Relaxed structures from a DFT study of these cases:
- an O vacancy with added 2 H near the interface of amorphous Al2O3 on monolayer WSe2
- an O vacancy near the interface of amorphous Al2O3 on monolayer WSe2

They can include metastable forms and reference structures, such as a clean host or a free molecule. Learned potentials proposed many of the starting structures, and made any amorphous part.

A periodic cell (Al64H10O99Se32W16, charge +2), relaxed in r2SCAN+rVV10:
221
Lattice="13.1978 0 0 0 11.4296 0 0 0 19.3007" pbc="T T T"
Se 1.104 1.207 1.522
Se 4.387 1.22 1.487
Se 7.692 1.227 1.486
Se 10.976 1.21 1.529
Se 2.739 4.066 1.494
Se 6.041 4.067 1.499
Se 9.323 4.083 1.539
Se 1.091 6.932 1.5
Se 4.4 6.912 1.474
Se 7.699 6.914 1.484
Se 10.988 6.936 1.506
Se 2.739 9.79 1.476
Se 6.039 9.788 1.462
Se 9.341 9.788 1.495
Se 12.639 9.801 1.487
Se 12.633 4.096 1.551
W 6.041 0.265 3.143
W 4.395 8.825 3.129
W 7.672 8.821 3.139
W 2.753 0.258 3.162
W 9.324 0.272 3.166
W 12.638 0.263 3.176
W 1.107 3.118 3.184
W 4.387 3.12 3.165
W 7.68 3.116 3.181
W 10.973 3.118 3.188
W 2.759 5.969 3.154
W 6.045 5.974 3.159
W 9.34 5.987 3.182
W 12.631 5.999 3.183
W 1.095 8.849 3.151
W 11.005 8.83 3.16
Se 1.101 1.206 4.837
Se 4.4 1.21 4.826
Se 7.671 1.207 4.839
Se 10.972 1.21 4.841
Se 2.75 4.075 4.845
Se 6.029 4.075 4.839
Se 12.642 4.078 4.84
Se 1.113 6.938 4.8
Se 4.401 6.932 4.814
Se 7.678 6.937 4.832
Se 2.761 9.775 4.808
Se 6.026 9.791 4.792
Se 9.327 9.771 4.779
Se 12.645 9.788 4.832
Se 9.325 4.072 4.852
Se 10.986 6.944 4.853
H 1.379 7.43 6.998
H 9.567 9.955 6.961
H 1.646 10.833 6.99
H 9.355 6.247 7.497
H 12.419 4.095 7.679
O 12.108 0.589 7.817
O 6.753 8.927 7.792
O 1.342 10.461 7.827
H 7.112 8.009 7.897
O 9.448 10.291 7.885
O 1.337 2.146 7.984
O 9.328 5.41 7.969
O 1.237 7.523 7.96
O 6.56 0.186 8.207
O 11.896 3.484 8.233
O 6.751 6.052 8.204
O 4.04 7.323 8.205
O 7.111 3.226 8.32
Al 10.358 0.495 8.362
O 4.267 1.794 8.401
O 11.887 6.024 8.411
O 11.974 8.935 8.354
Al 12.933 2.04 8.527
O 4.354 4.539 8.543
Al 7.662 10.346 8.478
Al 5.07 8.751 8.559
O 4.091 10.199 8.589
Al 12.855 10.51 8.553
Al 5.391 3.136 8.704
Al 12.806 7.381 8.725
Al 7.834 4.853 8.827
Al 10.747 4.809 8.935
Al 5.207 6.126 8.907
Al 5.01 0.265 8.975
Al 8.428 2.165 9.03
Al 2.595 1.898 9.094
Al 2.531 7.211 9.145
Al 2.326 10.206 9.371
O 9.395 3.607 9.526
Al 10.627 9.253 9.522
O 9.357 8.12 9.839
O 11.149 10.967 9.759
O 2.287 5.654 9.898
O 5.768 7.989 9.935
O 0.58 10.079 10.028
O 2.623 0.378 10.052
Al 3.579 4.428 10.231
O 2.772 8.613 10.25
O 8.061 10.36 10.169
O 12.961 1.671 10.28
O 0.325 7.332 10.387
O 7.715 1.647 10.546
O 2.416 3.032 10.477
O 5.254 3.236 10.53
O 5.048 0.52 10.721
O 7.547 4.856 10.66
O 10.505 5.427 10.689
O 4.863 5.763 10.672
O 11.436 8.603 11.039
Al 0.985 5.823 11.134
Al 11.8 0.604 11.236
Al 8.332 8.878 11.216
Al 9.134 4.277 11.299
O 13.164 4.344 11.266
Al 10.476 7.123 11.266
Al 13.142 9.045 11.316
Al 8.475 0.186 11.445
Al 6.144 1.727 11.491
Al 0.832 2.661 11.546
Al 5.972 4.614 11.621
Al 5.624 7.545 11.577
Al 3.461 0.495 11.687
O 10.11 0.926 11.693
Al 2.889 8.564 12.05
O 8.975 7.41 12.095
O 10.39 3.409 12.21
Al 11.66 4.667 12.211
O 6.755 8.839 12.184
O 9.18 10.036 12.313
O 12.334 10.564 12.323
O 6.997 0.402 12.52
O 1.904 6.106 12.545
O 3.512 10.249 12.464
O 1.715 0.877 12.568
O 11.58 6.463 12.625
O 1.19 8.783 12.579
O 12.417 1.66 12.705
O 6.515 3.175 12.67
O 6.343 6.232 12.675
O 4.26 7.66 12.699
O 4.15 1.763 12.832
O 4.396 4.64 13.039
O 1.662 3.346 13.1
O 8.643 4.999 13.14
Al 7.991 6.626 13.232
Al 10.701 10.048 13.206
Al 10.456 1.855 13.28
Al 0.2 0.397 13.566
O 8.631 2.124 13.805
Al 2.531 4.989 13.753
Al 2.618 1.848 13.921
Al 5.098 3.077 13.915
O 12.142 4.247 13.859
Al 4.896 6.298 13.857
Al 6.957 9.418 13.857
O 10.623 0.073 14.142
Al 7.417 0.9 14.131
Al 7.923 3.71 14.073
Al 3.766 10.275 14.21
Al 11.679 6.983 14.294
O 10.855 8.629 14.344
Al 1.025 8.865 14.325
Al 0.375 3.464 14.433
O 7.714 7.875 14.451
O 5.372 9.794 14.76
O 0.336 10.443 14.759
O 7.762 10.72 14.757
O 3.181 0.353 14.928
O 6.032 1.689 14.93
O 0.816 1.765 14.899
O 6.415 4.23 14.89
O 3.452 6.084 14.863
O 2.708 9 14.91
O 10.863 2.279 15.03
O 3.548 3.097 14.967
O 0.063 7.541 14.985
O 1.324 4.803 15.097
Al 11.095 4.002 15.336
O 10.915 5.865 15.448
O 5.716 6.81 15.549
Al 10.504 0.621 15.822
O 9.17 4.088 15.812
Al 10.412 8.87 16.13
Al 7.411 7.509 16.2
O 12.667 3.547 16.265
O 8.77 1.117 16.371
Al 4.23 6.329 16.398
O 9.272 7.619 16.55
Al 8.079 10.816 16.531
O 12.117 0.463 16.595
Al 6.443 4.628 16.602
Al 5.584 10.028 16.561
O 9.776 10.404 16.552
Al 0.045 10.494 16.603
Al 3.064 0.427 16.705
Al 5.937 1.664 16.703
Al 0.193 1.795 16.722
Al 3.468 3.368 16.729
Al 9.501 5.848 16.675
Al 2.853 8.866 16.736
Al 0.76 4.719 16.758
Al 0.026 7.715 16.82
O 11.99 8.981 16.899
O 7.035 9.113 16.874
Al 8.775 2.742 16.98
O 4.669 4.691 17.043
O 7.641 5.863 16.974
O 6.449 0.051 17.108
O 1.365 0.397 17.132
O 1.173 9.077 17.079
O 3.892 10.288 17.061
O 4.194 1.77 17.18
O 6.986 3.017 17.265
O 1.847 3.441 17.353
O 3.584 7.508 17.411
O 0.215 6.167 17.506
O 10.088 2.771 18.121
O 10.403 5.347 18.095
H 11.316 5.665 18.135
H 11.66 2.269 18.337
H 10.301 3.724 18.306
O 12.657 2.119 18.43
H 12.998 2.872 18.94

A periodic cell (Al64H10O99Se32W16, charge +2), relaxed in r2SCAN+rVV10:
221
Lattice="13.1978 0 0 0 11.4296 0 0 0 19.3007" pbc="T T T"
Se 1.123 1.384 1.548
Se 4.398 1.403 1.495
Se 7.708 1.41 1.491
Se 2.748 4.247 1.499
Se 6.055 4.249 1.499
Se 9.338 4.259 1.541
Se 12.65 4.263 1.536
Se 1.106 7.117 1.5
Se 4.412 7.099 1.472
Se 7.713 7.1 1.475
Se 11.006 7.116 1.494
Se 2.755 9.977 1.482
Se 6.052 9.975 1.462
Se 9.359 9.985 1.496
Se 12.662 9.997 1.492
Se 10.999 1.394 1.574
W 6.054 0.45 3.146
W 4.41 9.01 3.132
W 7.687 9.006 3.132
W 2.773 0.438 3.179
W 12.669 0.438 3.207
W 9.325 0.462 3.184
W 1.114 3.304 3.195
W 4.401 3.305 3.169
W 7.691 3.299 3.184
W 10.996 3.324 3.201
W 2.773 6.153 3.154
W 6.061 6.16 3.154
W 9.354 6.174 3.173
W 12.646 6.17 3.175
W 1.11 9.033 3.156
W 11.028 9.014 3.152
Se 4.418 1.398 4.835
Se 7.668 1.396 4.848
Se 2.765 4.263 4.849
Se 6.042 4.267 4.84
Se 1.122 7.118 4.797
Se 4.418 7.116 4.811
Se 7.694 7.123 4.825
Se 11.004 7.125 4.843
Se 9.347 9.949 4.763
Se 2.779 9.95 4.82
Se 6.046 9.973 4.795
Se 12.661 9.954 4.843
Se 1.129 1.394 4.859
Se 10.981 1.415 4.856
Se 9.333 4.269 4.851
Se 12.663 4.273 4.86
H 9.423 9.916 6.885
H 1.158 7.533 7.02
H 1.516 11.149 7.092
H 9.344 6.21 7.442
Al 10.659 1.659 7.569
O 12.178 0.698 7.775
H 6.975 8.012 7.843
O 6.603 8.929 7.832
O 9.239 10.025 7.843
O 1.264 10.57 7.821
O 1.383 2.281 7.999
O 9.287 5.41 7.971
O 1.076 7.61 7.993
O 3.966 7.251 8.135
O 11.533 3.135 8.205
O 6.678 6.011 8.223
O 11.873 8.973 8.224
O 7.005 3.231 8.269
O 11.899 5.913 8.295
O 6.618 0.245 8.37
O 4.243 1.75 8.431
Al 7.604 10.289 8.504
Al 12.986 2.147 8.559
O 4.248 4.499 8.61
Al 4.942 8.69 8.572
O 4.053 10.183 8.581
Al 12.752 10.564 8.598
Al 8.366 2.162 8.732
Al 12.594 7.392 8.691
Al 5.32 3.115 8.773
Al 10.758 4.723 8.847
Al 7.798 4.835 8.841
Al 4.981 0.236 8.999
Al 5.148 6.101 8.963
Al 2.449 7.211 9.021
Al 2.582 1.897 9.13
Al 10.419 9.527 9.126
Al 2.239 10.18 9.337
O 9.243 3.62 9.498
O 2.035 5.732 9.827
O 11.332 10.872 9.808
O 5.614 7.838 9.918
O 2.564 0.348 10.046
O 9.831 8.163 10.003
O 0.562 9.898 9.961
Al 3.328 4.552 10.197
O 2.726 8.537 10.191
O 8.219 10.191 10.159
O 13.045 1.679 10.283
O 8.086 1.498 10.408
O 2.416 3.046 10.508
O 12.979 7.298 10.481
O 5.394 3.078 10.559
O 5.003 0.397 10.744
O 7.492 4.892 10.679
O 10.568 5.396 10.666
O 4.73 5.642 10.709
H 8.771 2.031 10.859
Al 0.77 5.88 11.143
Al 11.87 0.565 11.184
Al 8.512 8.729 11.237
O 13.139 4.295 11.282
Al 9.131 4.401 11.288
Al 10.754 7.152 11.338
Al 13.058 9.171 11.43
Al 8.53 11.422 11.493
Al 0.819 2.646 11.582
Al 5.921 4.532 11.632
Al 5.635 7.505 11.593
Al 3.384 0.392 11.68
Al 5.839 1.669 11.696
O 10.157 0.748 11.751
O 9.069 7.241 12.038
Al 2.858 8.463 11.998
O 11.414 8.739 11.971
O 10.31 3.307 12.121
O 6.835 8.721 12.094
Al 11.619 4.534 12.211
O 12.7 10.773 12.227
O 7.023 0.421 12.448
O 1.911 6.051 12.435
O 3.477 10.157 12.423
O 8.991 9.914 12.533
O 1.799 0.887 12.578
O 1.187 8.677 12.56
O 12.462 1.728 12.712
O 6.539 3.124 12.716
O 6.34 6.183 12.669
O 11.636 6.285 12.708
O 4.256 7.615 12.686
O 4.261 1.691 12.791
O 1.702 3.321 13.11
O 4.43 4.589 13.086
O 8.664 4.941 13.149
Al 8.014 6.565 13.193
Al 10.517 1.76 13.275
Al 10.662 9.774 13.256
Al 0.239 0.367 13.53
Al 2.499 4.978 13.718
Al 7.16 9.382 13.747
O 8.675 2.046 13.807
Al 2.674 1.808 13.928
O 12.091 4.094 13.861
Al 4.9 6.273 13.855
Al 5.164 3.098 14.004
Al 7.428 0.863 14.108
Al 7.977 3.64 14.088
O 10.758 11.314 14.123
Al 3.814 10.173 14.159
Al 1.047 8.803 14.308
Al 0.373 3.386 14.415
Al 11.69 6.888 14.353
O 7.785 7.81 14.424
O 10.796 8.464 14.514
O 5.457 9.736 14.643
O 0.384 10.386 14.752
O 7.79 10.708 14.757
O 3.251 0.28 14.878
O 6.061 1.639 14.939
O 0.872 1.708 14.898
O 6.472 4.165 14.93
O 3.442 6.037 14.852
O 2.744 8.92 14.883
O 10.885 2.144 15.037
O 3.597 3.015 14.986
O 0.086 7.489 15.004
O 1.288 4.771 15.059
Al 11.104 3.882 15.36
O 10.95 5.748 15.509
O 5.726 6.769 15.519
Al 10.557 0.482 15.8
O 9.195 3.984 15.825
Al 7.443 7.437 16.176
O 12.692 3.459 16.265
Al 10.442 8.76 16.253
O 8.832 1.028 16.4
Al 4.254 6.255 16.382
Al 5.641 9.962 16.444
Al 8.114 10.752 16.532
O 12.161 0.382 16.613
Al 6.483 4.53 16.645
O 9.277 7.527 16.637
O 9.803 10.313 16.578
Al 0.098 10.424 16.593
Al 3.114 0.341 16.658
Al 5.967 1.582 16.715
Al 0.228 1.717 16.716
Al 3.5 3.291 16.747
Al 0.774 4.662 16.736
Al 9.526 5.763 16.712
Al 2.9 8.785 16.702
Al 0.078 7.655 16.838
O 7.072 9.049 16.827
Al 8.817 2.643 17.006
O 4.703 4.62 17.037
O 7.653 5.785 16.971
O 12.039 8.911 16.977
O 3.955 10.202 16.986
O 1.422 0.335 17.116
O 1.23 9.017 17.072
O 6.477 11.4 17.089
O 4.223 1.689 17.182
O 7.021 2.922 17.297
O 1.879 3.407 17.34
O 3.596 7.419 17.403
O 0.248 6.099 17.516
O 10.422 5.292 18.149
H 11.342 5.592 18.147
O 10.115 2.727 18.159
H 11.695 2.225 18.336
H 10.316 3.685 18.344
O 12.692 2.073 18.433
H 13.036 2.843 18.912

A periodic cell (Al64H10O99Se32W16, charge +2), relaxed in r2SCAN+rVV10:
221
Lattice="13.1978 0 0 0 11.4296 0 0 0 19.3007" pbc="T T T"
Se 3.598 6.476 1.549
Se 0.31 0.761 1.612
Se 3.598 0.78 1.569
Se 6.91 0.789 1.576
Se 10.21 0.798 1.604
Se 1.943 3.631 1.584
Se 5.25 3.632 1.578
Se 8.556 3.65 1.61
Se 11.837 3.662 1.648
Se 0.278 6.487 1.581
Se 6.906 6.491 1.568
Se 10.193 6.515 1.617
Se 1.946 9.346 1.562
Se 5.254 9.357 1.551
Se 8.559 9.368 1.573
Se 11.844 9.365 1.579
W 3.597 2.681 3.248
W 1.949 5.542 3.235
W 5.248 5.545 3.235
W 0.294 8.393 3.235
W 3.608 8.38 3.21
W 6.897 8.405 3.225
W 1.968 11.247 3.245
W 5.25 11.258 3.232
W 0.31 2.684 3.272
W 6.896 2.686 3.251
W 10.199 2.692 3.285
W 8.54 5.561 3.268
W 11.845 5.56 3.285
W 10.201 8.421 3.257
W 8.552 11.266 3.254
W 11.859 11.256 3.267
Se 0.329 0.772 4.911
Se 3.609 0.776 4.913
Se 6.89 0.778 4.909
Se 10.204 0.781 4.934
Se 1.959 3.649 4.922
Se 5.243 3.642 4.913
Se 8.532 3.648 4.933
Se 11.859 3.646 4.95
Se 0.313 6.497 4.918
Se 3.596 6.49 4.893
Se 6.879 6.518 4.908
Se 10.191 6.528 4.928
Se 1.968 9.319 4.877
Se 5.239 9.345 4.885
Se 8.535 9.354 4.9
Se 11.861 9.353 4.92
H 1.504 8.213 7.066
H 1.825 11.213 7.143
H 7.377 3.299 7.171
H 9.641 6.214 7.365
O 12.327 0.718 7.735
H 7.413 8.256 7.751
O 6.975 9.124 7.842
O 1.547 10.604 7.839
O 1.494 2.197 7.905
O 1.392 7.773 7.927
O 9.661 10.503 7.859
O 9.559 5.485 7.99
O 7.259 3.221 8.144
O 4.284 7.372 8.109
Al 10.584 0.655 8.163
O 6.903 5.958 8.188
O 6.788 0.368 8.328
O 12.107 6.17 8.264
O 12.179 9.12 8.28
O 4.402 1.801 8.367
O 11.81 3.389 8.447
Al 7.959 10.56 8.439
Al 13.065 2.248 8.469
O 4.46 4.581 8.466
Al 5.309 8.788 8.541
O 4.306 10.21 8.628
Al 13.052 10.7 8.595
Al 5.463 3.166 8.684
Al 12.932 7.554 8.663
Al 11.087 4.901 8.85
Al 8.117 5.025 8.946
Al 5.396 6.173 8.94
Al 5.181 0.306 8.989
Al 2.712 1.922 9.044
Al 8.763 2.245 8.974
Al 2.749 7.315 8.958
Al 10.646 9.579 9.043
Al 2.492 10.224 9.399
O 9.373 3.77 9.606
O 2.258 5.821 9.713
O 11.412 11.104 9.703
O 5.936 7.877 9.891
O 9.896 8.299 9.893
O 2.79 0.423 10.02
Al 3.528 4.601 10.029
O 0.766 10.108 10.022
O 0.06 1.755 10.234
O 2.904 8.572 10.217
O 8.371 10.445 10.165
O 2.582 3.135 10.377
O 5.594 3.198 10.438
O 0.136 7.471 10.436
O 7.966 1.738 10.551
O 10.766 5.575 10.646
O 4.866 5.69 10.627
O 5.208 0.484 10.727
O 7.691 5.058 10.721
Al 1.053 6.038 11.056
Al 12.043 0.768 11.165
H 8.255 2.416 11.184
Al 8.688 8.967 11.194
O 0.202 4.488 11.27
Al 9.353 4.58 11.348
Al 10.861 7.311 11.288
Al 0.055 9.274 11.409
Al 8.701 0.192 11.518
Al 1.037 2.772 11.503
Al 6.028 1.779 11.634
Al 6.076 4.67 11.59
Al 5.878 7.772 11.6
Al 3.582 0.468 11.657
O 10.318 0.994 11.677
O 11.558 8.899 11.764
O 9.214 7.447 11.983
Al 2.946 8.321 12.038
O 7.036 8.994 12.076
O 10.557 3.536 12.17
Al 11.874 4.747 12.187
O 2.23 6.39 12.339
O 12.722 10.886 12.274
O 3.619 10.244 12.39
O 7.194 0.527 12.516
O 1.96 1.051 12.521
O 9.247 10.122 12.493
O 6.672 3.244 12.622
O 6.554 6.39 12.614
O 1.325 8.853 12.588
O 4.432 1.809 12.721
O 12.658 1.897 12.654
O 11.821 6.504 12.66
O 4.506 7.78 12.688
O 1.959 3.53 13.016
O 4.661 4.778 13.065
Al 10.976 10.051 13.123
Al 10.715 1.964 13.246
O 8.889 5.161 13.168
Al 8.204 6.775 13.174
Al 0.424 0.56 13.505
Al 2.784 5.185 13.644
Al 7.372 9.646 13.722
O 8.868 2.273 13.763
O 12.374 4.323 13.826
Al 5.165 6.458 13.834
Al 2.912 1.969 13.855
Al 5.426 3.272 13.975
O 10.931 0.144 14.08
Al 7.635 1.084 14.122
Al 4.018 10.318 14.097
Al 8.357 3.892 14.237
Al 0.654 3.602 14.345
Al 11.915 7.114 14.301
Al 1.25 9.027 14.325
O 7.988 8.043 14.38
O 11.083 8.731 14.41
O 5.673 9.937 14.621
O 0.588 10.611 14.735
O 3.461 0.442 14.826
O 1.103 1.923 14.834
O 3.688 6.245 14.807
O 8.018 10.929 14.77
O 6.269 1.846 14.948
O 3.836 3.185 14.925
O 6.746 4.354 14.884
O 2.953 9.092 14.873
O 11.105 2.386 14.994
O 1.556 4.991 14.977
O 0.302 7.686 14.987
Al 11.387 4.104 15.324
O 11.168 5.958 15.443
O 5.977 6.935 15.5
Al 10.779 0.724 15.77
O 9.426 4.177 15.809
Al 7.685 7.664 16.135
O 12.951 3.686 16.217
Al 10.686 9.014 16.155
Al 4.481 6.458 16.348
O 9.053 1.264 16.382
Al 5.87 10.178 16.418
O 10.043 10.55 16.547
Al 8.348 10.97 16.53
Al 3.346 0.536 16.607
O 12.392 0.631 16.572
Al 6.716 4.763 16.599
O 9.535 7.764 16.551
Al 0.32 10.659 16.577
Al 6.197 1.795 16.725
Al 0.484 1.953 16.671
Al 3.741 3.481 16.681
Al 1.035 4.888 16.665
Al 9.779 6.004 16.674
Al 3.127 8.989 16.691
Al 0.298 7.877 16.814
O 7.299 9.257 16.808
O 7.916 6.005 16.918
O 12.266 9.144 16.924
Al 9.045 2.857 17.046
O 4.936 4.815 16.978
O 1.451 9.239 17.042
O 4.183 10.405 16.965
O 6.709 0.18 17.086
O 1.654 0.554 17.069
O 4.447 1.886 17.154
O 7.247 3.154 17.285
O 2.121 3.614 17.258
O 3.83 7.618 17.375
O 0.505 6.314 17.46
O 10.663 5.474 18.086
O 10.35 2.918 18.18
H 11.576 5.786 18.151
O 13.009 2.304 18.404
H 12.019 2.462 18.383
H 10.547 3.871 18.376
H 0.225 2.987 18.95

A periodic cell (Al64H10O99Se32W16, charge +4), relaxed in HSE06+D3(BJ):
221
Lattice="13.1978 0 0 0 11.4296 0 0 0 19.3007" pbc="T T T"
Se 4.507 1.137 1.543
Se 4.522 6.824 1.528
Se 2.851 9.707 1.541
Se 6.171 9.699 1.525
Se 1.207 1.125 1.585
Se 7.828 1.137 1.57
Se 11.1 1.12 1.619
Se 2.857 3.975 1.559
Se 6.17 3.982 1.561
Se 9.461 3.994 1.611
Se 12.755 4.009 1.634
Se 1.206 6.843 1.575
Se 7.832 6.834 1.558
Se 11.113 6.857 1.6
Se 9.476 9.702 1.574
Se 12.749 9.715 1.584
W 2.868 0.183 3.206
W 6.153 0.175 3.185
W 9.454 0.163 3.242
W 1.226 3.029 3.243
W 4.512 3.036 3.211
W 7.807 3.04 3.235
W 2.884 5.881 3.202
W 6.167 5.893 3.205
W 9.465 5.899 3.245
W 4.517 8.735 3.169
W 7.812 8.746 3.202
W 1.215 8.759 3.212
W 12.767 0.179 3.253
W 11.103 3.032 3.261
W 12.756 5.905 3.253
W 11.112 8.752 3.25
Se 1.246 6.846 4.836
Se 4.525 6.847 4.843
Se 2.891 9.699 4.827
Se 6.141 9.702 4.811
Se 1.235 1.125 4.886
Se 4.517 1.127 4.855
Se 7.782 1.123 4.863
Se 11.097 1.123 4.901
Se 2.877 3.99 4.88
Se 6.148 3.998 4.869
Se 9.448 3.984 4.894
Se 12.773 3.986 4.903
Se 7.797 6.855 4.868
Se 11.109 6.851 4.91
Se 9.439 9.683 4.884
Se 12.776 9.701 4.892
H 8.814 0.489 6.925
H 1.194 7.101 6.982
H 2.103 10.089 6.955
H 6.359 0.394 7.251
H 9.604 5.724 7.35
H 7.168 8.242 7.681
O 9.168 0.144 7.768
O 12.452 0.276 7.785
O 6.75 9.119 7.751
O 1.637 10.031 7.802
O 1.068 7.244 7.943
O 1.382 2.173 7.996
O 9.346 5.084 8.022
O 6.634 6.179 8.04
O 6.503 0.186 8.183
O 3.982 7.377 8.15
Al 13.111 10.132 8.235
Al 10.792 0.791 8.253
O 11.381 2.528 8.317
O 6.99 3.326 8.333
O 11.944 8.746 8.279
O 4.269 1.729 8.441
O 4.278 4.589 8.452
O 11.914 5.528 8.455
Al 5.116 8.747 8.496
Al 13.037 1.847 8.565
Al 7.683 5.016 8.594
Al 7.878 10.359 8.583
Al 5.252 3.172 8.669
Al 12.641 7.045 8.716
O 4.143 10.152 8.745
Al 10.778 4.274 8.912
Al 5.129 6.182 8.863
Al 2.465 7.153 9.041
Al 4.96 0.229 9.137
Al 2.588 1.838 9.118
O 9.011 9.004 9.205
Al 10.677 9.385 9.403
Al 2.354 10.067 9.496
O 10.939 11.131 9.68
Al 7.877 2.85 9.777
O 9.524 3.296 9.836
O 5.795 7.907 9.835
O 2.229 5.624 9.867
O 0.514 9.961 9.916
O 2.574 0.31 10.053
Al 3.534 4.425 10.153
O 2.662 8.431 10.284
O 7.629 10.618 10.288
O 13.017 1.634 10.363
O 0.107 7.198 10.399
O 2.414 3.011 10.463
O 5.111 3.302 10.477
O 7.57 4.607 10.49
O 4.791 5.776 10.608
O 10.561 5.368 10.735
O 4.972 0.457 10.839
O 7.417 1.63 10.783
O 11.23 8.482 10.798
Al 8.187 9.058 11.014
Al 0.967 5.811 11.104
Al 11.717 0.587 11.248
Al 12.972 9.016 11.234
O 0.01 4.333 11.346
Al 9.226 4.349 11.411
Al 10.546 7.004 11.376
Al 0.919 2.652 11.543
Al 5.542 7.597 11.494
Al 8.35 0.254 11.564
Al 5.812 4.604 11.633
O 8.852 7.425 11.555
Al 3.354 0.421 11.716
O 10.01 0.965 11.742
Al 5.899 1.618 11.827
Al 2.64 8.138 12.1
O 6.71 8.835 12.09
O 12.07 10.417 12.145
Al 11.713 4.66 12.283
O 9.061 10.027 12.266
O 10.414 3.475 12.387
O 1.988 6.314 12.448
O 3.312 10.214 12.433
O 6.327 6.26 12.517
O 0.991 8.757 12.535
O 1.703 1.053 12.559
O 6.412 3.215 12.649
O 11.543 6.489 12.729
O 4.255 7.691 12.675
O 6.942 0.326 12.776
O 12.319 1.555 12.773
O 4.214 1.739 12.802
O 4.406 4.724 13.036
O 8.622 5.183 13.017
Al 7.942 6.844 12.957
O 1.752 3.478 13.104
Al 10.58 10.123 13.193
Al 10.428 1.872 13.325
Al 0.293 0.626 13.703
Al 2.595 5.114 13.727
Al 6.963 9.655 13.682
O 8.599 2.264 13.751
Al 4.958 6.399 13.816
Al 2.738 1.958 13.902
O 12.227 4.284 13.905
Al 5.215 3.22 14.023
Al 8.082 3.903 14.138
Al 3.705 10.279 14.128
O 10.472 0.112 14.175
O 7.752 8 14.263
O 10.795 8.716 14.338
Al 0.932 8.987 14.271
Al 7.535 0.997 14.35
Al 11.637 7.089 14.374
Al 0.49 3.601 14.475
O 5.354 9.89 14.643
O 0.303 10.577 14.709
O 3.505 6.194 14.809
O 7.796 10.73 14.818
O 3.16 0.409 14.857
O 0.879 1.902 14.909
O 6.493 4.346 14.858
O 2.623 9.042 14.852
O 6.06 1.801 14.989
O 3.627 3.174 14.967
O 0.017 7.66 14.993
O 10.845 2.337 15.075
O 1.391 4.964 15.09
Al 11.164 4.05 15.36
O 5.753 6.925 15.437
O 10.925 5.897 15.467
O 9.143 4.16 15.724
Al 10.483 0.69 15.848
Al 7.434 7.611 16.026
Al 10.401 9.019 16.14
O 8.652 1.197 16.204
O 12.744 3.639 16.278
Al 4.29 6.436 16.337
Al 5.578 10.091 16.438
O 9.285 7.726 16.463
Al 3.075 0.498 16.641
O 12.133 0.564 16.557
Al 6.491 4.708 16.586
Al 0.056 10.601 16.591
Al 8.043 10.812 16.568
Al 0.207 1.893 16.744
Al 3.52 3.459 16.735
Al 9.493 5.958 16.65
Al 2.837 8.936 16.672
O 9.768 10.536 16.673
Al 5.944 1.722 16.752
Al 0.821 4.853 16.769
Al 0.027 7.837 16.825
O 7.014 9.16 16.801
Al 8.754 2.8 16.898
O 7.656 5.981 16.87
O 11.992 9.11 16.873
O 4.724 4.796 16.984
O 3.889 10.353 16.951
O 6.43 0.088 17.108
O 1.378 0.497 17.089
O 1.172 9.194 17.06
O 4.194 1.837 17.171
O 6.997 3.102 17.266
O 1.912 3.587 17.343
O 3.607 7.598 17.333
O 0.243 6.292 17.489
O 10.065 2.758 18.022
O 10.304 5.36 18.073
H 11.186 5.705 18.23
H 10.246 3.696 18.272
O 12.672 2.169 18.445
H 11.684 2.272 18.359
H 12.981 2.895 19.009
